Simulation summary

compound	symmetry	theory	remark	bulk over shear modulus	longitudinal sound speed [km/s]	transverse sound speed [km/s]	mean sound speed [km/s]	Debye temperature [K]	minimum lattice thermal conductivity [W/(m K)]
monoclinic Mn6N	C2/m, monoclinic	DFT-r2SCAN	metallic, and in good metals electrons carry most of the heat	1.25	5.35	3.33	3.67	463	1.2